Simulation summary

AlN(10-10), with one OH on each top Al and one H on each top N, surface Al atom (bonded to 3 N, and to 2 F of the adsorbate; 1.6 Å below the adsorbate-free surface's top heavy atom) beside reacted WF6 (turned into F6OW (with O from the slab, on Al)), coverage 1.08 per nm² by HSE06 ΔSCF on r2SCAN+rVV10 geometries (remark: its lab check passed, but had no case like this; the surface is metastable, as it has a lower form; its calibration, in a metal, may not carry over; other products may be lower) -> Al 2p3/2 core-level binding energy (CLBE, from the surface's pre-adsorption vacuum level, aligned to one measured peak) 79.31 eV
β-Si3N4(0001):F,NH (6.0 and 6.0 nm⁻²), Al atom (bonded to 3 C, and to F of the surface) of intact adsorbed AlEt3, adsorbate coverage of 0.67 per nm² by PBEsol ΔSCF on r2SCAN+rVV10 geometries (remark: its lab check passed, but had no case like this; its calibration, in a metal, may not carry over; at best metastable, as a reacted form is lower) -> Al 2p3/2 core-level binding energy (CLBE, from the surface's pre-adsorption vacuum level, aligned to one measured peak) 77.59 eV
hydroxylated α-Al2O3(0001), with 15.3 bridging OH per nm², Al atom (in C2H5Al; bonded to 2 C, and to 2 O of the surface) of the adsorbed product of the step O-AlMe2* + O → O-AlMe(CH2)* + OH (earlier: AlMe3 monomer binds at O-H and loses Me as CH4), coverage 0.73 per nm² by HSE06 ΔSCF on r2SCAN+rVV10 geometries (remark: its lab check passed, but had no case like this; its calibration, in a metal, may not carry over; the product may have lower forms) -> Al 2p3/2 core-level binding energy (CLBE, from the surface's pre-adsorption vacuum level, aligned to one measured peak) 77.20 eV
bare Pt(111), Al atom (bonded to 9 Pt of the surface) of the adsorbed product of the step AlMe2* → AlMe* + Me* (earlier: AlMe3 monomer dissociates at its bond to Me), coverage 0.94 per nm² by r2SCAN ΔSCF on r2SCAN+rVV10 geometries (remark: its lab check passed, but had no case like this; one Me had left the Al atom beforehand, which the equation doesn't show; the program warned about the relaxation's electronic state; its calibration, in a metal, may not carry over; the product may have lower forms) -> Al 2p3/2 binding energy (referenced to the Fermi level, calibrated to one measured line) 72.75 eV
clean Al(111), surface Al atom (bonded to 9 Al, and to Hf of the adsorbate; 0.1 Å above the adsorbate-free surface's top heavy atom; one of 2 alike) beside intact adsorbed Hf(NEtMe)4, adsorbate coverage of 0.69 per nm² by PBEsol ΔSCF on r2SCAN+rVV10 geometries (remark: its lab check passed, but had no case like this) -> Al 2p3/2 binding energy (referenced to the Fermi level, calibrated to one measured line) 72.55 eV, Al 2p3/2 relative binding energy (substrate line set to zero) -0.10 eV
hydroxylated rutile SnO2(110), with 4.7 terminal OH and 4.7 bridging OH per nm², Al atom (in C2H6Al; bonded to 2 C, and to 2 O of the surface) of the adsorbed product of the step O-H* + AlMe3 → O-AlMe2* + CH4, coverage 0.78 per nm² by r2SCAN ΔSCF on r2SCAN+rVV10 geometries (remark: its lab check passed, but had no case like this; its calibration, in a metal, may not carry over; the product may have lower forms) -> Al 2p3/2 core-level binding energy (CLBE, from the surface's pre-adsorption vacuum level, aligned to one measured peak) 78.22 eV
clean Co(0001), Al atom (bonded to 3 Cl, and to Co of the surface) of intact adsorbed AlCl3, adsorbate coverage of 1.19 per nm² by RPBE ΔSCF on r2SCAN+rVV10 geometries (remark: its lab check passed, but had no case like this; its calibration, in a metal, may not carry over; at best metastable, as a reacted form is lower) -> Al 2p3/2 binding energy (referenced to the Fermi level, calibrated to one measured line) 73.80 eV
hydroxylated wurtzite ZnO(0001), with 5.6 bridging OH per nm², Al atom (in C2H6Al; bonded to 2 C, and to 2 O of the surface) of reacted AlMe3 (split into C2H6Al (on O) and CH3 (on Zn)), coverage 0.92 per nm² by PBEsol ΔSCF on r2SCAN+rVV10 geometries (remark: its lab check passed, but had no case like this; the slab has an unscreened polarization field; the slab's own field lowers the top's lines by roughly 0.2 eV against the substrate's; its calibration, in a metal, may not carry over; other products may be lower) -> Al 2p3/2 core-level binding energy (CLBE, from the surface's pre-adsorption vacuum level, aligned to one measured peak) 76.05 eV
clean monoclinic HfO2(001) slab, Al atom (bonded to 3 C, and to O of the surface) of intact adsorbed AlEt3, adsorbate coverage of 0.95 per nm² by PBEsol ΔSCF on r2SCAN+rVV10 geometries (remark: its lab check passed, but had no case like this; the surface is metastable, as it has a lower form; its calibration, in a metal, may not carry over; at best metastable, as a reacted form is lower) -> Al 2p3/2 core-level binding energy (CLBE, from the surface's pre-adsorption vacuum level, aligned to one measured peak) 77.96 eV
clean RuAl(110) surface, surface Al atom (bonded to 6 Ru and 3 Al, and to Ni of the adsorbate; 0.1 Å below the adsorbate-free surface's top heavy atom; one of 2 alike) beside intact adsorbed NiCp2, adsorbate coverage of 1.00 per nm² by RPBE ΔSCF on r2SCAN+rVV10 geometries (remark: its lab check passed, but had no case like this; partly dissociated, with a bond stretched by over 18%; its calibration, in a metal, may not carry over) -> Al 2p3/2 binding energy (referenced to the Fermi level, calibrated to one measured line) 71.72 eV
H-covered Ru(0001) (θ = 1 ML, fcc sites), Al atom (in a molecule with no bond to the surface; bonded to O and 2 C) of intact adsorbed AlMe2(OiPr), adsorbate coverage of 0.99 per nm² by PBEsol ΔSCF on r2SCAN+rVV10 geometries (remark: its lab check passed, but had no case like this; its calibration, in a metal, may not carry over; at best metastable, as a reacted form is lower; a charge-transfer final state, so the main line may lie higher) -> Al 2p3/2 binding energy (referenced to the Fermi level, calibrated to one measured line) 72.79 eV
Ge(100)-2×1 surface saturated with H–Ge–Ge–SH dimers, all oriented the same way within a row, Al atom (in C2H6Al; bonded to 2 C, and to 2 S of the surface) of the adsorbed product of the step S-H* + AlMe3 → S-AlMe2* + CH4, adsorbate coverage of 0.78 per nm² by PBEsol ΔSCF on r2SCAN+rVV10 geometries (remark: its lab check passed, but had no case like this; its calibration, in a metal, may not carry over; the product may have lower forms) -> Al 2p3/2 core-level binding energy (CLBE, from the surface's pre-adsorption vacuum level, aligned to one measured peak) 77.69 eV